Cs3Nb2I9 in P63/mmc by r2SCAN+rVV10 → valence-band separation E_v1 − E_v2 within the VBM spin channel 0.00 eV
triclinic Li8OsO6 in P-1 by r²SCAN → valence-band separation E_v1 − E_v2 within the VBM spin channel 0.49 eV